- Lu$_5$Ge$_3$C [P6$_3$/mcm, no. 193], neutral Ge antisite on the C site (Ge$_{C}$), supercell of 36 atoms: BEEF-vdW D(E) averaged from about 0.4 eV below to about 0.4 eV above E$_F$ 0.454 states/eV per atom
- intermetallic La$_2$Au$_3$GaAl$_4$ [P$\bar{4}$m2, no. 115], neutral missing Al atom (v$_{Al}$) (site 3 of 3), supercell of 30 atoms: r²SCAN+SOC D(E) averaged from about 0.4 eV below to about 0.4 eV above E$_F$ 0.478 states/eV per atom